{"compound": "perovskite SrTiO₃ with 1 Ti replaced by In and 1 O by F in a supercell of 8 formula units", "system": "most favorable arrangement found, cell and ions relaxed, space group P1, referred to pseudo-cubic axes a ≤ b ≤ c", "method": "PBEsol on r2SCAN+rVV10 geometries", "remark": "not checked against measurements", "mean Born effective charge of In along a [e]": 4.18, "mean Born effective charge of In along b [e]": 4.17, "mean Born effective charge of In along c [e]": 3.42, "mean Born effective charge of O along a [e]": -2.99, "mean Born effective charge of O along b [e]": -3.02, "mean Born effective charge of O along c [e]": -2.80}
{"compound": "anatase TiO₂ co-doped with 4 In and 4 Ta on Ti sites per 8 formula units", "system": "most stable of the configurations tested, unstressed P2/c structure, axes as in ideal anatase with a ≤ b", "method": "PBEsol on r2SCAN+rVV10 geometries", "remark": "not checked against measurements", "mean Born effective charge of In along a [e]": 3.89, "mean Born effective charge of In along b [e]": 3.89, "mean Born effective charge of In along c [e]": 3.51, "mean Born effective charge of Ta along a [e]": 5.73, "mean Born effective charge of Ta along b [e]": 5.73, "mean Born effective charge of Ta along c [e]": 5.72}